Simulation summary

Calculations on PSU [P4/nmm] with PBEsol+SOC (remark: doubtful) yield a density of states within about 0.2 eV of the Fermi level of 1.574 states/eV per atom, a largest spin moment on one atom of 0.954 μB and a largest orbital moment on one atom, in size of 0.867 μB. Experimentally, it has an ordered moment of 1.6 μB (ZrSiS type, for U).